Simulation summary

DD-RSH-CAM predicts that chalcopyrite zinc silicon diarsenide (at 6 GPa) has a calculated direct band gap of 1.569 eV. In experiments on ZnSiAs2 (chalcopyrite, I-42d) at ambient pressure, the smallest direct gap is 2.13 eV (300 K, A transition, pseudodirect material).
r2SCAN gives disodium diselenide (C2/m, No. 12) a calculated direct band gap of 1.077 eV.
r2SCANh predicts that barium calcium phosphide (BaCa2P2) (P-3m1, No. 164) has a calculated direct band gap of 2.354 eV.
HSE06 gives Cu4Zn2Sn2Se7S (P1, No. 1) (at 3 GPa) a calculated direct band gap of 0.863 eV.
LDA predicts that half-Heusler TaIrGe (+1% biaxial strain in the (110) plane) has a calculated direct band gap of 1.581 eV.
M05 gives hexagonal germanium(IV) oxide a calculated direct band gap of 6.597 eV. Experiment gives it a band gap of 6.6 eV (hexagonal, quartz type).
PBEsol predicts that CdZn3Se2Te2 (Pm) has a calculated direct band gap of 0.557 eV.
MS-PBEl predicts that Sr4SSe3 (P4/mmm) has a calculated direct band gap of 2.782 eV.